First-principles data

When a (301)-oriented surface of CaSrSi in Pnma is calculated with DFT-r2SCAN, the surface formation energy is 0.56 J/m^2.
When Ti8C2N3 in C2/m is calculated with PBEsol+DMFT at 600 K with a fixed double counting, paramagnetic, the PM-state E_gap (DMFT) is 0.0 eV, the DMFT mass renormalization is 1.20, the Sommerfeld coefficient γ per formula unit from DMFT is 18.6 mJ/(mol K²), the largest single-axis instantaneous local moment from dynamical mean-field theory is 1.55 Bohr magnetons and the largest dynamically screened local magnetic moment along a single axis in the paramagnetic phase (DMFT) is 0.10 Bohr magnetons.
We ran r2SCAN+rVV10 on Pd2Ir2S5 in P1 and found that its cell volume per atom is 16.6 Å3/atom.
When Sr2Ga3Si4 in Ibam is calculated with DFT-r2SCAN, the magnetic moment per atom is 0.00 μB/atom.